First-principles data

At the optB88-vdW//rev-vdW-DF2 level, Ni(CH2CHCH2)Cp adsorbed on Ni/Si-terminated NiSi(111) precovered with 4.3 I per nm² (surface cell area 1.16 nm²) (remark: the same calculation in rev-vdW-DF2 missed its lab check on clean surfaces) shows a formation energy (against Ni(CH2CHCH2)Cp(g)) of -1.03 eV.

According to HISS, near-interface La_Si in the Si$_{4}$O$_{5}$N$_{2}$/Si(001) system (1.5 Å into the amorphous Si4O5N2 from interface 2, at a site bonded to 1 N + 3 O, Fermi level at the VBM of Si, against double hcp La and Si) (remark: one site in one model; a hybrid's energy for a metal is a doubtful reference; not checked against measurements) has a formation energy (charge +1) of 1.06 eV, a formation energy (charge 0) of 0.85 eV and a formation energy (charge -1) of 1.61 eV.

At the RPBE//rev-vdW-DF2 level, Al(CH$_{3}$)I adsorbed on the Al/Cu-terminated (101) surface of θ-CuAl$_{2}$ (remark: the same calculation in rev-vdW-DF2 missed its lab check) shows a formation energy (against Al(s), CH4(g), HI(g) and H2(g)) of -0.78 eV.

According to r2SCAN, interstitial Cl in amorphous In-Ga oxide (In:Ga = 1:5) (at a site where it rests at charge -1 as a chloride ion, with Cl bonded to Ga at 2.51 Å, Fermi level at the conduction band minimum, against ½Cl2) (remark: a learned potential made the glass; not checked against measurements; one site in one model) has a formation energy (charge -1) of -1.76 eV.